Computed values

At the DD-r2SCAN level, Sr on Zr's site in monoclinic ZrO2 (P21/c) (net spin 1 μB at charge +1 and 0 μB at charge 0) (remark: the same atoms are lower as another defect; from an extrapolated curve; such barriers missed their lab check, and real ones can be far lower) shows a Marcus barrier height for electron trapping at the defect with charge +1 of 2.17 eV.
According to r2SCAN, Ge migration by the vacancy mechanism in NbAl3 (I4/mmm) (on Al's site, paired with a vacancy of Al, rich limits set by the pure elements or spontaneous vacancies, ignoring other compounds) (remark: this method missed its lab check; diffusion in real samples may be far faster) has an Ea for diffusion, equilibrium cv, Nb-rich of 2.63 eV and an Ea for diffusion, equilibrium cv, Al-rich of 3.27 eV.
According to r2SCAN, Pt2Si (I4/mmm) (in tension along [001], other stresses relaxed) (remark: past the first instability in r2SCAN) has a true tensile stress at 17.5% strain of 24.1 GPa, a true tensile stress at 20% strain of 26.4 GPa, a true tensile stress at 22.5% strain of 28.5 GPa, a true tensile stress at 25% strain of 30.7 GPa, a true tensile stress at 27.5% strain of 32.4 GPa and a true tensile stress at 30% strain of 33.6 GPa.
According to rev-vdW-DF2, Ni(cyclo[C(CHCH3)CHCHCHCH])(EtCp) adsorbed on Ni/Si-terminated NiSi(111) precovered with 1.3 (EtCp) per nm² (periodic surface cell of 1.54 square nanometres) has a shortest adsorbate-to-substrate Ni–Si bond distance of 2.21 Å, a shortest adsorbate-to-substrate C–Si bond distance of 1.95 Å, a d_max(C-C) within the adsorbate of 1.53 Å and a longest Ni–C bond in the adsorbed species of 2.09 Å.
At the r2SCAN ΔSCF on HSE06 geometries level, an Al atom (bonded to 3 N at 1.85 to 1.88 Å; 2.0 Å from the defect's centre; 3.4 Å into the Al0.25Ga0.75N from the interface at the Ga face (0001) of Al0.25Ga0.75N) at an N vacancy (charge +1; 4.0 Å into the Al0.25Ga0.75N from the interface at the Ga face (0001) of Al0.25Ga0.75N) in a stack of Al2O3 on Al0.25Ga0.75N(0001) (remark: atoms' shifts narrowly missed their lab check; one small model of the interface; the glass has partly ordered; the frozen core made Al's shifts 12% off in test molecules) shows an Al 2p binding energy minus its average over interior sites of the Al0.25Ga0.75N without the defect of 0.76 eV.
According to rev-vdW-DF2, the reaction Ru(C2H5)Cp(CO)2* → Ru(C2H5)(CO)2* + (Cp)* on Ru(0001) precovered with 10.1 O per nm² (periodic surface cell of 1.59 square nanometres) (remark: a lower path may have been missed; DFT didn't follow the whole path) has a transition-state Ru–C bond length for the bond being broken of 2.20 Å, a magnitude of the imaginary vibrational wavenumber at the saddle point, slab kept rigid of 45 cm⁻¹, a net Bader charge on the adsorbate in the activated complex of 0.39 e and a ZPE(TS) − ZPE(reactant state) of -0.06 eV.
At the r2SCAN+rVV10 level, polar orthorhombic (Pca21) HfO2 with Gd on 6.25% of the cation sites and compensating vacancies on 1.56% of the O sites (epitaxially strained to the (001) plane of the polar phase at -1% biaxial strain, in its own lowest-energy orientation, single Hf30Gd2O63 SQS) (remark: not checked against measurements) shows a smallest of the three pseudocubic lattice parameters of 4.986 Å, a second-longest pseudocubic lattice parameter of 5.110 Å and a longest pseudocubic lattice parameter of 5.198 Å.
According to PW6B95-D3(BJ)//ωB97X-D3(BJ), the reactant complex of the gas-phase abstraction Rh(acac)(cod) + CH3 → Rh(CH3C(O)CHC(CH2)O)(cod) + CH4 (doublet; acac: acetylacetonate, cod: 1,5-cyclooctadiene) (remark: not checked against measurements) has a relative enthalpy ΔH at 298 K (isolated reactants taken as zero) of -53.7 kJ/mol.
According to PBEsol on HSE06 geometries, an N vacancy (charge +1; 3.6 Å into the amorphous Si3N4 from the interface; nearest its centre are Si at 1.2 Å, Si at 1.4 Å and N at 2.1 Å) in a stack of Si3N4 on Si(111) (remark: atoms' shifts narrowly missed their lab check; one small model of the interface; atoms move off their sites) has a defect-induced N 1s BE shift without final-state effects (one atom 2.6 Å from the defect center, maximum signed value of the 3 site types there) of 0.32 eV, a defect-induced N 1s BE shift in the initial-state approximation (one atom, 2.7 Å from the defect center) of 0.41 eV, a defect-induced initial-state N 1s binding-energy shift for one atom 2.9 Å from the defect center (lower-valued of 2 site types at that distance) of 0.33 eV, a defect-induced ΔEB(N 1s) (initial state, one atom 2.9 Å from the defect center, higher of 2 distinct values there) of 0.97 eV, a defect-induced Si 2p BE shift in the initial-state approximation (one atom, 3.0 Å from the defect center) of -0.14 eV and a defect-induced initial-state Si 2p binding-energy shift for one atom 3.2 Å from the defect center (lower-valued of 2 site types at that distance) of -0.15 eV.
At the PBEsol level, intergranular diffusion of chlorine along the Σ5(310)[001] symmetrical tilt boundary of bcc tungsten (remark: the same calculation in r2SCAN missed its lab check) shows an energy barrier for Cl interstitial or interstitialcy migration along [001] of 1.00 eV and an energy barrier for Cl interstitial or interstitialcy migration along [1-30] of 1.00 eV.
At the r2SCAN+rVV10 level, the band of the In-O stretch of O bonded to Al, Ga and In (mixed with the bend of OH bonded to Al and In; one mode per cell) at the reacting site before the step O-H* + O-AlMe2* → (O)2AlMe* + CH4 (earlier: AlMe3 monomer binds at O-H and loses Me as CH4) on OH-terminated amorphous InGaZnO4 (6.9 OH nm⁻²) (slab model with a cell area of 1.2 nm²) (remark: one small patch, and a learned potential made the glass) shows a mean internuclear distance r of the bonds taking part in the stretch of 2.122 Å.
At the RPBE//rev-vdW-DF2 level, Ir(acac)(CO)2* → Ir(CO)2* + acac* on Ir(111)/CH3 (6.2 CH3 per nm²) (1.61 nm² cell, acac: acetylacetonate) (remark: DFT didn't follow the whole path; the reactant is unbound in this method, so this means little) shows a forward activation barrier from the adsorbed reactant of 2.97 eV.